First-principles data

a perfect crystal of fcc Cu, pulled normal to (-1-15) at 0 K with the lateral lattice held and no shear, in its smallest cell, which allows no slip, tension positive by PBEsol => σn at ε = 18% 22.4 GPa, σn at ε = 21% 23.8 GPa, σn at ε = 24% 24.7 GPa, σn at ε = 27% 25.2 GPa, σn at ε = 30% 25.5 GPa, σn at ε = 33% 25.6 GPa
Ga substituting for Al at the Σ7 (321)[-111] symmetric tilt grain boundary in fcc Al, one Ga atom per 0.30 nm² of boundary, pulled along its normal at 0 K with the lateral lattice held, 52-site bicrystal 4.9 Å across at its narrowest with boundaries 14 Å apart, strain counted from the clean bicrystal's length, tension positive by RPBE => σn at ε = 0% 0.2 GPa, σn at ε = 3% 2.8 GPa, σn at ε = 6% 4.6 GPa, σn at ε = 9% 5.5 GPa, σn at ε = 12% 5.9 GPa, σn at ε = 15% 6.9 GPa